crystal; symmetry; case; functional; remark; isotropic ⁷⁵As hyperfine coupling a [MHz]; axial ⁷⁵As hyperfine coupling b (A∥ = a + 2b) [MHz]
zinc-blende GaAs; F-43m; Au on Ga's site, charge +1, spin 3/2, about C3v symmetry, nucleus: As with 3 Ga at 2.45 to 2.46 Å and 1 Au at 2.52 Å, 2.52 Å from the atom with the most spin, mean of 3 alike; r2SCAN on HSE06 geometries; "the ground state is unsure; the isotropic part lacks core polarization; in a test radical the isotropic part was over 25% off the all-electron value"; 23.2; 23.3